hybrid DFT (HSE06) run on Sc6MnGa5 [Immm] finished: N(E) within ~0.4 eV of EF = 0.285 states/eV per atom
DFT (r2SCAN) run on Lu5Tl3 [P63/mcm], neutral lutetium vacancy (V_Lu) (8-fold site), 32-atom cell finished: N(E) within ~0.4 eV of EF = 0.921 states/eV per atom
r2SCAN+SOC run on ScSb [P63/mmc] (remark: doubtful) finished: N(E) within ~0.4 eV of EF = 0.183 states/eV per atom
TM run on CsCl-type RuAl, tantalum substituting for ruthenium (Ta_Ru), 1 in 16 finished: N(E) within ~0.4 eV of EF = 0.606 states/eV per atom